Simulation summary

- NaInSn₂Br₈ (space group P2/m): r²SCAN+rVV10 formation energy -1.00 eV per atom
- TaCo₂Ru (space group P4/mmm): r²SCAN largest spin moment within a sphere 1.43 μB, best other order less best altermagnet -19 meV per magnetic atom